Computed values

Ba2Zn4In3Sn in P-4m2, Li substituting for Zn (site 2 of 3), 1 in 16 by r²SCAN -> DOS near EF (about ±0.4 eV) 0.406 states/eV per atom
6H-barium ruthenate, Rb-for-Ba substitution (RbBa) (site 1 of 2), 1 out of 6 by HSE -> DOS near EF (about ±0.4 eV) 0.364 states/eV per atom